Calculated properties

Zr₂ZnIn in Pmmm, No. 47
functional: r²SCAN
density of states N(E) averaged over approximately EF ± 0.2 eV: 0.686 states/eV per atom
mean Fermi velocity ⟨vF⟩: 3.609 10⁵ m/s

CdZn₄Se₂Te₃ in Cm, No. 8
functional: PBEsol
V/N: 26.7 Å^3/atom

YPdAs₂ in P4/nmm, No. 129, (100) facet, 12.0 Å film
functional: HSE06
work function φ: 4.09 eV

AgCuFe₂O₄ in P6̄m2, No. 187, point defect Ag_Fe×, 32-atom cell
functional: PBEsol
remark: doubtful: it relaxed to a cell whose proportions differ from the given one's by over 8%
density of states N(E) averaged over approximately EF ± 0.4 eV: 0.652 states/eV per atom
spin polarization near EF: -71.58 %
cell spin magnetic moment: 7.569 μ_B
maximum site-projected spin moment: 1.011 μ_B

Ni₃Fe in P6₃/mmc, No. 194, (0001) facet, 8.0 Å film
functional: SCAN+rVV10
magnetic moment per atom: 1.32 μB/atom

Fe₂PtPdSi₂ in P4mm, No. 99, point defect Mn_Fe, 1 in 8
functional: r²SCAN
unit cell dimension a: 3.552 angstrom
lattice constant c: 6.237 angstrom
average distance from the impurity site to the 8 nearest atoms: 2.479 angstrom
atomic volume change ΔΩ/Ω0: 0.586 %

PdZn₃ in Pm3̄m, No. 221, (111) facet, 8.8 Å film
functional: HSE06
remark: doubtful: it includes the strain energy of another functional's geometry
surface energy: 0.98 J/m2

ZrSnS2Te2 in P-3m1
functional: r2SCAN+D3(BJ)
density of states N(E) averaged over approximately EF ± 0.4 eV: 0.377 states/eV per atom